Computed values

[RPBE//rev-vdW-DF2] reaction Mo(cyclo[CCHCHCHCHCH])* → Mo* + cyclo[CCHCHCHCHCH]* on Si-terminated hexagonal MoSi2(10-11) (remark: this method puts whole depositions too far uphill): ΔE_rxn (species adsorbed separately) = 0.99 eV
[r2SCAN+rVV10//rev-vdW-DF2] cleavage of hydrogen from surface-bound SiH2I2, with SiHI2 and H both staying adsorbed, on tetragonal WSi2(112) terminated by silicon (remark: not checked against measurements): ΔE_rxn (species adsorbed separately) = -1.46 eV
[rev-vdW-DF2//r2SCAN+rVV10] amorphous HfO2 surface with an OH density of 6.7 nm⁻², reaction O-H* + Hf(MeCp)2Me(OMe) → O-Hf(MeCp)2Me* + MeOH (Hf(MeCp)2Me(OMe) = methoxo(methyl)bis(methylcyclopentadienyl)hafnium) at a full inhibitor layer of aniline (bound by aniline + OH* → C6H6N* + H2O; 4.2 per nm²), less one molecule per cell,, 1.19 nm² periodic slab model (remark: not checked against measurements; a surface atom is drawn up, over an unknown barrier; one patch of a glass that a learned potential made): energy change of reaction from isolated reactants to adsorbed products = 0.87 eV, overall reaction energy, separated reactants to separated products = 1.27 eV
[ωB97M-V//r2SCAN+rVV10] β-ZrF4(100), ligand transfer F* + SiCl4 → Cl* + SiFCl3, which hands Cl to a top Zr atom (originally bonded to 6 F), 1.54 nm² cell (remark: not checked against measurements; the product has a lower form): overall reaction energy, separated reactants to separated products = 0.08 eV, E_des of the gaseous product = 0.79 eV
[rev-vdW-DF2//r2SCAN+rVV10] bare Mo(110), reaction BuPO3H2 → O2P(OH)Bu* + H* (by O-H scission; BuPO3H2 = butylphosphonic acid), 1.12 nm² cell (remark: not checked against measurements): energy change from isolated reactants to adsorbed products, surface annealed = -3.47 eV
[r2SCAN+rVV10//rev-vdW-DF2] the reaction Ir(cyclo[C(CHCH3)CHCHCHCH])* → Ir* + cyclo[C(CHCH3)CHCHCHCH]* on Al/Ir-terminated IrAl(110) (remark: this method puts whole depositions too far uphill): ΔE_rxn (species adsorbed separately) = 0.91 eV
[rev-vdW-DF2//r2SCAN+rVV10] amorphous SiO2 surface with an OH density of 4.1 nm⁻², reaction O-H* + Ru(C6H6)(chd) → O-Ru(C6H6)(chd·H)* (Ru(C6H6)(chd) = (benzene)(1,3-cyclohexadiene)ruthenium) at a full inhibitor layer of (dimethylamino)trimethylsilane (bound by SiMe3(NMe2) + H* → SiC3H9* + C2H7N; 2.8 per nm²), less one molecule per cell,, 1.45 nm² periodic slab model (remark: not checked against measurements; one patch of a glass that a learned potential made; the slab has a lower form): energy change of reaction from isolated reactants to adsorbed products = 0.18 eV
[RPBE//rev-vdW-DF2] CH2(ads) → CH(ads) + H(ads) on Si-terminated TaSi2(10-12) (remark: not checked against measurements; the surface itself rearranges): ΔE_rxn (species adsorbed separately) = -0.14 eV
[optB88-vdW//rev-vdW-DF2] the reaction Rh(C2H4)(acac)* → Rh(C2H4)* + acac* on Rh(211), acac: acetylacetonate (remark: this method puts whole depositions too far uphill): ΔE_rxn (species adsorbed separately) = -0.34 eV
[r2SCAN+rVV10] amorphous Ta2O5 surface with an OH density of 4.7 nm⁻², reaction O-H* + SiMe3(NMe2) → O-SiMe3* + HNMe2 (SiMe3(NMe2) = (dimethylamino)trimethylsilane), 1.27 nm² periodic slab model (remark: not checked against measurements; one patch of a glass that a learned potential made; the slab has a lower form): energy change of reaction from isolated reactants to adsorbed products = -1.61 eV, overall reaction energy, separated reactants to separated products = -1.13 eV, by-product desorption energy = 0.49 eV
[r2SCAN+rVV10] Cu2O(100) with 5.6 bridging OH per nm² (a model of copper's native oxide), reaction [C5H7O2]* + Ru(tmm)(CO)3 → [C5H7O2]Ru(tmm)(CO)2* + CO (Ru(tmm)(CO)3 = tricarbonyl(trimethylenemethane)ruthenium) at a full inhibitor layer of acetylacetone (enol) (bound by Hacac + OH* → C5H7O2* + H2O; 2.8 per nm²), 1.43 nm² cell (remark: not checked against measurements; the separated products may be too high): overall reaction energy, separated reactants to separated products = 1.22 eV
[r2SCAN+rVV10//rev-vdW-DF2] dissociation of cyclo[CH2CH2CH2CH2CH2]* into cyclo[CH2CH2CH2CH2CH]* and H* on the Si-terminated (011) surface of MnP-type RhSi (axes b < a < c) (remark: not checked against measurements): ΔE_rxn (species adsorbed separately) = -0.45 eV
[r2SCAN+rVV10//rev-vdW-DF2] the reaction CO* → C* + O* on Si-terminated NiSi2(111) (remark: not checked against measurements): ΔE_rxn (species adsorbed separately) = 0.91 eV
[RPBE//r2SCAN+rVV10] W(110) with 0.9 I per nm² on its terrace, etch step *WI2 + *I → WI3(g) (the W is an adatom, and takes I from the terrace), 1.13 nm² cell (remark: not checked against measurements; other bonds change too; the open-shell product is less sure): E_rxn to the isolated products = 5.37 eV, E_des of the gaseous product = 5.33 eV
[r2SCAN+rVV10//rev-vdW-DF2] CCHC(ads) → CCC(ads) + H(ads) on Al-terminated Al3Ti(110) (remark: not checked against measurements): ΔE_rxn (species adsorbed separately) = -0.15 eV
[r2SCAN+rVV10//rev-vdW-DF2] the reaction CH3C(C)O* → CH3CC* + O* on Al-terminated RuAl(100) (remark: not checked against measurements): ΔE_rxn (species adsorbed separately) = 0.55 eV